Calculated properties

hexagonal TaCrAlC [No. 186], (10-10) surface, 5.1 Å slab / PBEsol / calculated band gap 0.00 eV
Ca2Ni2GaC [Immm], (100) surface, 6.0 Å film / r2SCAN / calculated band gap 0.00 eV
orthorhombic Gd2ZrO5 [No. 63], (001) surface, 10.9 Å slab / HSE06 / calculated band gap 3.94 eV
Fe2Ni7 [P-31m], (0001) surface, 12.0 Å film / r2SCAN+rVV10 / calculated band gap 0.00 eV
monoclinic Sr2Ag2ZrSe3S2 [No. 12] / OFR2 / calculated band gap 0.22 eV
SnGe4S2Te3 [R3m], (11-20) surface, 4.1 Å film / HSE06 / calculated band gap 1.49 eV
hexagonal sodium diselenide (NaSe) [No. 194] / HISS / calculated band gap 1.88 eV
MgMnBi2S4Br2 [C2/m] / PBEsol (remark: not the ground state) / calculated band gap 0.66 eV
hexagonal BeZn2STe2 [No. 186], (10-10) surface, 6.9 Å slab / HSE06 / calculated band gap 2.40 eV
monoclinic CaSc2Zn9 [No. 12], (100) surface, 12.8 Å slab / HSE06 / calculated band gap 0.00 eV
GdLa2O3, thin film exposing the (10-10) face, thickness t ≈ 9 Å (ordered-cell indices), Lu substitution at the outermost La sites / HSEsol / calculated band gap 0.00 eV
GaBi2 [I4/mmm], (110) surface, 13.2 Å film / r2SCAN / calculated band gap 0.00 eV